Calculated properties

formula & space group & case & theory & remark & result \\
\hline
LaTa2Ir2 & I4/mmm & nickel-on-iridium substitution, 25% Ni & HSEsol & - & N(E) within ~0.4 eV of EF 0.518 states/eV per atom \\
AuAgIn & I4mm & - & GGA-PBEsol & - & cell volume per atom 18.6 Å³ per atom \\
Hf6Co4Si3Ge3 & Amm2 & - & r²SCAN & - & mass per unit volume 10.87 g cm⁻³; mean nearest-neighbor separation 2.449 Å; cell length a 12.84 Å; lattice parameter b 3.833 Å; cell length c 9.991 Å; mean interatomic distance between silicon and its 9 nearest neighbouring atoms 2.613 Å \\
barium magnesium fluoride & Cmcm & (010) slab, 14.4 Å film & HISS+SOC & - & ionization energy 10.60 eV \\
Ru3Rh & Imm2 & (100) slab, 4.0 Å film & GGA-PBEsol & - & E_vac − EF 4.58 eV \\
RuPt5 & P4/mmm & (110) slab, 7.7 Å film & HSE & - & E_vac − EF 5.60 eV \\
A-site-ordered perovskite YMn3Al4O12 & - & - & r2SCAN+rVV10 & not the ground state & cell volume per atom 9.1 Å³ per atom \\
MnGeCl4 & C2/m & sheet, 2 layers & MS0 & - & maximum spin magnetic moment on a single atom 4.555 μ_B \\
Sr2Ag3Zn4Sn & C222 & nickel-on-zinc substitution (site 1 of 3), 1 in 12 & r²SCAN & - & cell length a 6.256 Å; lattice parameter b 6.303 Å; cell length c 11.11 Å; avg. dopant–NN distance (4 neighbors) 2.590 Å; change in cell volume per atom -1.005 % \\
Pd2AsTe & - & (11-20) slab, about 8 Å thick & r²SCAN & - & E_vac − EF 4.89 eV \\
Au2InSn2Sb & R3m & neutral antimony vacancy defect, 24-atom cell & r²SCAN & - & N(E) within ~0.4 eV of EF 0.397 states/eV per atom \\
Hf4AuC2S & P-6m2 & nitrogen-on-carbon substitution, 1 in 8 & AM05 & - & N(E) within ~0.4 eV of EF 0.423 states/eV per atom \\